DFT results

Within DD-RSH-CAM (Thomas-Fermi range), amorphous Ga_1Sn_2Zn_4O_x (remark: a learned potential made the glass; this method's gaps are too wide, to judge by measurements; larger cells give narrower gaps) is found to have a theoretical energy gap including band-tail states of 4.21 eV.